HSE06 on r²SCAN geometries gives an In atom (bonded to 6 O; 3.08 Å from the defect) at an O vacancy with one H 4.4 Å away (charge +1; as H on metal; the missing O was bonded to 1 In and 2 Ga; the metals nearest to the vacant site are Ga at 2.1 Å, Ga at 2.5 Å, In at 2.7 Å, In at 3.1 Å and Ga at 3.2 Å) in non-crystalline In-Ga oxide of metal composition In:Ga = 2:1 (remark: such values missed their lab check, which had only other elements; a learned potential made the glass) a ¹¹⁵In nuclear quadrupole coupling constant (C_Q) of 284 MHz.
r²SCAN with semicore states gives an In atom (bonded to 6 O at 2.13 to 2.33 Å) (the lower in coupling of 2 such) in non-crystalline In-Ga oxide of metal composition In:Ga = 3:1 (pristine, quenched model 6) (remark: such values missed their lab check, which had only other elements; a learned potential made the glass) a ¹¹⁵In nuclear quadrupole coupling constant (C_Q) of -179 MHz.